Formula & Symmetry & Case & Theory & Remark & Result \\
\hline
La$_{2}$Ni$_{2}$FeRuAl$_{4}$ & #115 & - & DFT (r2SCAN) & - & net magnetic moment μ 0.18 Bohr magnetons per atom \\
ScBiO$_{3}$ & #14 & - & HISS & - & calculated electronic band gap 4.46 eV \\
cubic HfV$_{2}$O$_{7}$ & #205 & oxygen-site arsenic (next to 2 V), 1 in 28 & vdW-DF-C09 & - & net spin magnetization integrated over the cell 1 μ_B; largest local spin magnetic moment μ$_{spin}$ 0.740 μ_B \\
Zn$_{3}$V$_{2}$O$_{8}$ & #166 & - & DFT (LDA) & - & volume 10.6 Å³/atom \\
Al$_{2}$Si$_{2}$O$_{7}$ (0 1 0) surface & #14 & 14.0 Å film & PBEsol+D3(BJ) & - & calculated electronic band gap 4.28 eV \\
W$_{6}$PtNi & #123 & neutral nickel-on-platinum antisite defect, 32-atom cell & DFT (r2SCAN) & - & density of states N(E) averaged over approximately E$_{F}$ ± 0.4 eV 0.779 states/eV per atom \\
LiFeTi$_{2}$O$_{6}$ & #146 & - & MACE-MPA-0 (machine-learned potential) & not the ground state & C$_{44}$ 46.63 GPa; Poisson's ratio (Hill) 0.302; polycrystalline P-wave velocity 7.314 km s⁻¹; polycrystalline transverse sound velocity 3.894 km s⁻¹; Debye temperature (elastic) 593.0 K \\
RbBr$_{2}$Cl & #2 & bromine-site selenium (4-fold site), 1 in 12 & DFT-PBEsol & - & substitutional energy 1.36 eV \\
Ni4AlGe & Pmc21 & In substituting for Al, 1 in 4 & HISS & - & density of states N(E) averaged over approximately E$_{F}$ ± 0.4 eV 0.253 states/eV per atom \\
IrCoPtAl (1 1 0) surface & #99 & 7.8 Å film & PET-OMat-S (machine-learned potential) & - & surface formation energy 1.97 J/m^2 \\
TiSnPt2Se8 & P-1 & Sb substituting for Pt, 1 in 4 & r2SCAN+rVV10 & - & substitutional energy 0.61 eV \\
In$_{3}$Ga$_{2}$As$_{3}$Sb$_{2}$ (1 0 0) surface & #44 & 8.6 Å film & DFT (r2SCAN) & - & CBM depth below vacuum 3.93 eV \\
ZnAl$_{2}$O$_{4}$ spinel & #227 & aluminum-site chromium, 1 in 8 & hybrid DFT (HSE06) & - & calculated maximum gap around the Fermi energy 5.258 eV; calculated energy gap between occupied and unoccupied states 5.258 eV; net spin magnetization integrated over the cell 3 μ_B; largest local spin magnetic moment μ$_{spin}$ 2.610 μ_B \\
beta-Y$_{2}$Si$_{2}$O$_{7}$ & #12 & yttrium-site lanthanum, 1 in 6 & BLYP & doubtful: it includes the strain energy of another functional's geometry & substitutional energy 0.37 eV \\
InAsS4 & I-4 & Zn substituting for In, 1 in 5 & DFT (r2SCAN) & - & substitutional energy 1.35 eV \\
TiP$_{2}$O$_{6}$F$_{2}$ & #147 & phosphorus-site antimony, 1 in 6 & r2SCAN+D3(BJ) & - & calculated maximum gap around the Fermi energy 3.435 eV; calculated energy gap between occupied and unoccupied states 3.435 eV \\
V$_{4}$SO$_{7}$ & #8 & far pair & DFT-PBEsol & doubtful & pair association energy (negative favors association) -1.085 eV \\
Cu$_{2}$GeTe$_{3}$ & #8 & - & TM & - & density of states N(E) averaged over approximately E$_{F}$ ± 0.4 eV 0.222 states/eV per atom \\
Be$_{2}$Cd$_{2}$STe$_{3}$ & #25 & - & PBE0 & - & calculated electronic band gap 2.52 eV \\
A15 Nb3Ge & Pm-3n & Au substituting for Nb, 1 in 24 & r2SCAN+rVV10 & - & substitutional energy 0.03 eV \\
In3Ga5P5As3 & Pmm2 & neutral As vacancy (next to 2 Ga and 2 In), 32-atom cell & r2SCAN+D3(BJ) & doubtful & net spin magnetization integrated over the cell 0.333 μ_B; largest local spin magnetic moment μ$_{spin}$ 0.034 μ_B \\
TiNbWAl$_{9}$ & #8 & - & OFR2 & - & density of states N(E) averaged over approximately E$_{F}$ ± 0.4 eV 0.251 states/eV per atom \\
BaIrSbO6 & P312 & - & MACE-MPA-0 (machine-learned potential) & - & C$_{44}$ 30.59 GPa; Poisson's ratio (Hill) 0.330; polycrystalline P-wave velocity 4.460 km s⁻¹; polycrystalline transverse sound velocity 2.248 km s⁻¹; Debye temperature (elastic) 296.4 K \\
L12 TiAl$_{3}$ & #221 & titanium-site ruthenium, 11.1% Ru & DFT (r2SCAN) & - & lattice parameter along the a axis 3.946 angstrom; avg. dopant–NN distance (12 neighbors) 2.737 angstrom; relative change in volume per atom -0.755 % \\
Ga$_{2}$SeS & #160 & 2D form, 1 layer & HSE06@PBE & - & calculated electronic band gap 3.12 eV \\
IrRhNi$_{2}$ & #119 & - & DFT-PBEsol & without LO-TO splitting & highest optical phonon frequency at Γ 262 1/cm \\
PtAg3 & Pm-3m & Bi substituting for Ag, 1 in 24 & DFT (r2SCAN) & - & density of states N(E) averaged over approximately E$_{F}$ ± 0.4 eV 0.258 states/eV per atom \\
TiNiAl$_{6}$ & #5 & - & TM & - & calculated electronic band gap 0.00 eV \\
HfNiAuAl (10$\bar{1}$0) surface & #164 & 7.3 Å film & WC & - & calculated electronic band gap 0.00 eV \\
Ir$_{4}$Zn$_{5}$ & - & (110) thin film, about 11 Å thick ({100} on the underlying cubic axes), with Ga for the outermost Zn & hybrid DFT (HSE06) & - & workfunction 4.99 eV \\
Ba$_{2}$MgH$_{6}$ & #225 & - & PET-MAD-S 1.6 (machine-learned potential) & - & enthalpy of formation -0.52 eV atom⁻¹ \\
Ti$_{4}$SnC$_{2}$Se (11$\bar{2}$0) surface & #187 & 8.0 Å film & hybrid DFT (HSE06) & - & workfunction 3.86 eV \\